Calculated properties

Within PBEsol + Boltzmann transport with a constant mean free path, Lu₆Ni₂Ga [Immm] (r²SCAN geometry, a < b < c setting) (remark: the same calculation in r2SCAN missed its lab check; a component's sign depends on the scattering that is assumed) is found to have a normal Hall coefficient at 295 K (low field along a, negative for n-type conduction) of -3.21 ×10⁻¹⁰ m³/C, a weak-field ordinary Hall coefficient at 295 K with the magnetic field along the b axis of 11.2 ×10⁻¹⁰ m³/C, a R_H (ordinary, B → 0, B ∥ c, T = 295 K, negative if electron-like) of 1.11 ×10⁻¹⁰ m³/C and an ordinary Hall effect (OHE) coefficient averaged over orientations at 295 K (weak field, negative for electrons) of 3.03 ×10⁻¹⁰ m³/C.
the gas-phase protolysis TiCpCl3 + HCOOH → Ti(HCOO)CpCl2 + HCl was studied in r2SCAN-D4//ωB97X-D3(BJ) (remark: the same calculation in ωB97M-V missed its lab check on transition metals' reaction enthalpies), where its Δ_rH(298 K) equals 18.8 kJ mol⁻¹.
Within DFT (r2SCAN), the Hᵢ-F(O) complex in sapphire (aluminum(III) oxide) (charge 0, C1 symmetry, local vibrational mode: the highest of 3) is found to have a Δω_harm (H→D at the defect) of -510.9 cm^-1 and a harmonic frequency ratio r = ω(H)/ω(D) for deuterium substitution of the defect's hydrogen of 1.392.
Within HSE06 on r2SCAN geometries, a Zn atom (bonded to 4 O; 3.66 Å from the defect) at interstitial H (charge +1; as a hydroxyl; nearest metals Zn at 2.5 Å, Zn at 2.7 Å, Zn at 2.8 Å, Ga at 2.8 Å and Ga at 3.1 Å) in amorphous Ga-Zn oxide (Ga:Zn = 1:2) (remark: such values missed their lab check; a learned potential made the glass; includes a lasting rearrangement of the glass) is found to have a QCC C_Q for Zn-67 of -18.2 MHz.
A Ga atom (neighbours O at 1.85, 1.87 and 1.90 Å; nearest metal Zn at 2.98 Å; 1.88 Å from the defect) with the most spin in its sphere at an O vacancy (charge +1; the missing O was bonded to 3 Ga; nearest metals Ga at 1.9 Å, Ga at 2.3 Å, Zn at 2.8 Å, Ga at 3.0 Å and Zn at 3.4 Å) in non-crystalline Ga-Zn oxide of metal composition Ga:Zn = 1:1 was studied in HSE06 on r2SCAN geometries (remark: not checked against measurements; a learned potential made the glass; this method's Ga and In couplings were 30 to 70% too small in two measured radicals; the isotropic part lacks core polarization; this form is never the stable one in HSE06), where its ⁶⁹Ga isotropic hyperfine coupling constant equals 2891 MHz, its principal value of A(⁶⁹Ga) with the smallest magnitude equals 2814 MHz, its principal ⁶⁹Ga HFCC (middle in magnitude) equals 2815 MHz and its largest-magnitude principal value of the ⁶⁹Ga hyperfine tensor equals 3044 MHz.
the surface step Rh(CH₃)Cl₂* + H* → RhCl₂* + CH₄* on the Al/Rh-terminated (110) face of RhAl was studied in r2SCAN+rVV10//rev-vdW-DF2 (remark: this method puts whole depositions too far uphill), where its reaction energy at infinite separation of the adsorbed species equals -0.40 eV.
gaseous Ta(NtBu)(NMe2)3⁺ (doublet, cation of: (tert-butylimido)tris(dimethylamido)tantalum) was studied in ωB97X-D3(BJ), where its lowest integrated Hirshfeld spin density on a dimethylamido (NMe2) ligand equals -0.01 and its highest Hirshfeld fragment spin population among the dimethylamido ligands equals 0.26.
yttrium-doped wurtzite Ga₀.₇₅Sc₀.₂₅N (8.33% of cation sites) (stress-free, Ga₃₂Sc₁₂Y₄N₄₈ SQS supercell, one configuration) was studied in r2SCAN+rVV10, where its mean Z*_⊥(Ga), perpendicular to c equals 2.71 e, its mean c-axis Born effective charge of Ga equals 2.79 e, its mean Z*_⊥(Y), perpendicular to c equals 3.21 e, its mean c-axis Born effective charge of Y equals 3.48 e, its mean Z*_⊥(Sc), perpendicular to c equals 3.04 e and its mean c-axis Born effective charge of Sc equals 3.34 e.